{"compound": "Pb₂Sn₂Se₂STe", "space_group": "Pmm2, orthorhombic", "method": "revTPSS", "remark": "doubtful: it includes the strain energy of another functional's geometry", "energy of mixing from Pb2Sn2S3Te and Pb2Sn2Se3Te in the Pmm2 structure [meV/atom]": -6.679}